{"formula": "dissociation of adsorbed Al(CH3)3 into adsorbed Al(CH3)2 and CH3 on Cl-precovered, Al-terminated θ-CuAl2(001) (8.2 Cl/nm²)", "case": "1.46 nm² cell", "xc": "r2SCAN+rVV10//rev-vdW-DF2", "remark": "the same calculation in rev-vdW-DF2 missed its lab check on clean surfaces' barriers; the surface itself rearranges; the layer rearranges into a higher form than its reference, and a lower one may exist; it binds differently on the clean surface", "transition-state destabilization relative to the clean surface, both energies referenced to the gas (positive = less stable) [eV]": 1.13}
{"formula": "reaction cyclo[CCCHCHCH]* → CHCHCHCC* on Al-terminated RuAl(100) precovered with 5.6 Cl per nm²", "case": "1.07 nm² cell", "xc": "rev-vdW-DF2", "remark": "this method missed its lab check on clean surfaces' barriers; the search may have missed a lower arrangement of the layer", "transition-state destabilization relative to the clean surface, both energies referenced to the gas (positive = less stable) [eV]": 0.38}
{"formula": "HCOOH* → CHOH* + O* on Mo(110) precovered with 5.3 Br/nm²", "case": "1.12 nm² cell", "xc": "RPBE//rev-vdW-DF2", "remark": "the barrier may be too high, as the path starts above the reactants' lowest state", "transition-state destabilization relative to the clean surface, both energies referenced to the gas (positive = less stable) [eV]": 0.73}
{"formula": "dissociation of adsorbed IrCl into adsorbed Ir and Cl on Ir(111) with 9.7 preadsorbed O atoms per nm²", "case": "1.03 nm² cell", "xc": "RPBE//rev-vdW-DF2", "remark": "the barrier may be too high, as the path starts above the reactants' lowest state; the saddle has no imaginary mode on a rigid slab; the layer rearranges into a higher form than its reference, and a lower one may exist; the search may have missed a lower arrangement of the layer", "transition-state destabilization relative to the clean surface, both energies referenced to the gas (positive = less stable) [eV]": 1.45}
{"formula": "reaction Ni(CO)4* → Ni(CO)3* + CO* on Al/Ni-terminated NiAl(110) precovered with 4.3 C2H5 per nm²", "case": "0.94 nm² cell", "xc": "RPBE//rev-vdW-DF2", "remark": "the layer rearranges into a higher form than its reference, and a lower one may exist; it binds differently on the clean surface", "transition-state destabilization relative to the clean surface, both energies referenced to the gas (positive = less stable) [eV]": 2.08}
{"formula": "reaction Ti(C6H6)2* → Ti(C6H6)* + C6H6* on Si-terminated C54-TiSi2(111) precovered with 17.6 Si per nm²", "case": "1.82 nm² cell", "xc": "r2SCAN+rVV10//rev-vdW-DF2", "remark": "the same calculation in rev-vdW-DF2 missed its lab check on clean surfaces' barriers; the layer is metastable; DFT didn't follow the whole path; the clean surface's cell may differ in width; the clean surface's value is doubtful", "transition-state destabilization relative to the clean surface, both energies referenced to the gas (positive = less stable) [eV]": -0.32}
{"formula": "reaction Ru(CH2CHCHCH2)(PhEt)* → Ru(CH2CHCHCH2)* + PhEt* on Ru(0001) precovered with 0.6 PhEt per nm²", "case": "1.59 nm² cell, PhEt: ethylbenzene", "xc": "RPBE//rev-vdW-DF2", "remark": "the clean surface was searched harder than the layer", "transition-state destabilization relative to the clean surface, both energies referenced to the gas (positive = less stable) [eV]": 0.83}
{"formula": "decomposition of surface-bound HCOOH to surface-bound HCOO and H on Rh(111) with 6.0 coadsorbed CO per nm²", "case": "1.01 nm² cell", "xc": "r2SCAN+rVV10//rev-vdW-DF2", "remark": "the same calculation in rev-vdW-DF2 missed its lab check on clean surfaces' barriers; the slab's lower magnetic state isn't used; the clean surface's value is doubtful", "transition-state destabilization relative to the clean surface, both energies referenced to the gas (positive = less stable) [eV]": -0.11}